Computed values

We ran PET-OMat-S (machine-learned potential) on La₃RhIn₃Sn₂ (P6̄2m) and found that its lowest ω_opt(Γ) (< 0 if imaginary) is 61.05 cm⁻¹.